First-principles data

| Crystal | Functional | Remark | Result |
|---|---|---|---|
| orthorhombic Ge2ON2(010) on cubic PbSe(100) | r2SCAN+rVV10 | - | work of separation 0.89 J/m²; shortest distance across 2.28 Å; interface dipole 1.39 eV |
| P3121 Se(10-10) on R-3m Ba3Nb2O8(0001) | r2SCAN+rVV10 | - | work of separation 0.34 J/m²; shortest distance across 2.83 Å; interface dipole 1.09 eV |
| tetragonal Ta2Se(001)/cubic SrS(100) stack | r2SCAN+rVV10 with HSE06 band edges | this method failed a lab check: a barrier's change between two metals on one substrate | electron barrier 1.81 eV; hole barrier 1.61 eV |
| amorphous SiO2/largely crystalline HfO2 with an oxide layer of 75% Ca and 25% Nb | DFT (r2SCAN) | a learned potential made the glass | threshold shift -0.777 V; added thickness 2.355 Å; energy per cation from its crystalline oxide -0.610 eV |